Computed values

Crystal	Symmetry	System	Method	Remark	Result	observed
ThCoGe2	Cmcm	(131) surface	DFT (r2SCAN)	on (131), with the saddle 0.27 eV below the gas	H₂ dissociation barrier starting from the gas-phase molecule at the r2SCAN level 0 eV	-
Zn₂SnGeP₄	I4̄	-	DFT (r2SCAN)	-	D_calc 4.36 g/cm^3; decomposition energy (negative if stable) 7 meV atom⁻¹; cohesion energy 3.23 eV/atom	-
SrTiTeO₆	P312	-	DFT (r2SCAN)	-	D_calc 4.76 g/cm^3; decomposition energy (negative if stable) -39 meV atom⁻¹; cohesion energy 5.32 eV/atom	-
Ba3Ga4O6(AsO4)2	P321	-	DFT (r2SCAN)	-	ΔE_f -2.24 eV/atom	-
KTi₆Nb₃Pb₃Sn₂	C2/m	-	r2SCAN+rVV10	-	bulk modulus 55 GPa	-
Ni3Ga3Si4	Im-3m	-	DFT (r2SCAN)	-	ΔE_f -0.26 eV/atom	-
intermetallic Ac₃Mg₃Ni₂Zn (112̄0) surface	P6̄2m	different surface termination, without spin polarization	DFT (PBEsol)	-	surface energy σ 0.94 J m⁻²	-
Hf₃ZrC₃N	R3m	-	DFT (r2SCAN)	-	magnetization M 0.00 μ_B/atom	-
LiMgCd₄Zn₅InS₁₂	P2/m	-	r2SCAN+rVV10	-	D_calc 4.12 g/cm^3; decomposition energy (negative if stable) 48 meV atom⁻¹; cohesion energy 3.31 eV/atom	-
strontium cadmium tin oxide Sr₃CdSn₁₂O₁₆	P3	(101̄0) slab	DFT (r2SCAN)	-	surface energy σ 0.34 J m⁻²	-
Fe2NiPt2Al	P2/m	-	DFT (r2SCAN)	-	D_calc 12.22 g/cm^3; decomposition energy (negative if stable) 79 meV atom⁻¹; cohesion energy 5.28 eV/atom; electronic DOS g(E_F) 0.34 per eV per atom	-
NiAs-type CoSb (101̄0) surface	P6₃/mmc	slab: large	RPBE	-	DFT (RPBE) adsorption energy for H* -0.47 eV; DFT (RPBE) adsorption energy for S* -0.77 eV; ΔE_H* − ΔE_S* (RPBE) 0.30 eV	-
PdPt2Au2	Pmmn	-	DFT (r2SCAN)	-	D_calc 18.38 g/cm^3; decomposition energy (negative if stable) 38 meV atom⁻¹; cohesion energy 4.46 eV/atom; electronic DOS g(E_F) 1.02 per eV per atom	-
Cd₂(PO₄)F	Pnnm	-	hybrid DFT (HSE06)	-	theoretical E_g^dir 4.29 eV; bandgap calculated with spin–orbit coupling (SOC) 4.29 eV; D_calc 4.66 g/cm^3; decomposition energy (negative if stable) 61 meV atom⁻¹	-
CuGaTeS	Cc	-	DFT (r2SCAN)	-	D_calc 5.38 g/cm^3; decomposition energy (negative if stable) 40 meV atom⁻¹; cohesion energy 3.47 eV/atom	-
Mg3In4	R-3	(3-2-12) surface	r2SCAN+rVV10	-	surface energy σ 0.54 J m⁻²	-
KMo14Sb4	P4/mmm	-	DFT (r2SCAN)	-	D_calc 8.21 g/cm^3; decomposition energy (negative if stable) 40 meV atom⁻¹; cohesion energy 4.75 eV/atom; electronic DOS g(E_F) 0.78 per eV per atom	-
indium aluminum oxide InAlO₃	Pnma	-	r2SCAN+rVV10	-	D_calc 5.40 g/cm^3; decomposition energy (negative if stable) 48 meV atom⁻¹; cohesion energy 5.58 eV/atom	-
Nd₃As₃Se₂	C2/m	-	r2SCAN+rVV10	4f moments left out	magnetization M 0.00 μ_B/atom	-
scandium nickel silicide Sc₃Ni₂Si₃	Cmcm	(0 4 1) slab, ISPIN = 1	DFT (r2SCAN)	-	work function φ 3.49 eV	-
intermetallic FePt₄Ga₂	Ibam	-	DFT (r2SCAN)	-	magnetization M 0.00 μ_B/atom	-
MgNb2O6	Pbcn	-	DFT (r2SCAN)	-	shear modulus 76 GPa; tensile modulus 195 GPa	-
Hf₃Si₄AsTe	Cmcm	-	DFT (r2SCAN)	-	D_calc 8.66 g/cm^3; cohesion energy 5.45 eV/atom; electronic DOS g(E_F) 0.215 per eV per atom	-
alpha-Ga2O3	R-3c	-	hybrid DFT (HSE06)	-	theoretical E_g^dir 4.87 eV; bandgap calculated with spin–orbit coupling (SOC) 4.62 eV	smallest direct gap 5.3 eV (α (corundum)), band gap 5.1 eV (α, corundum)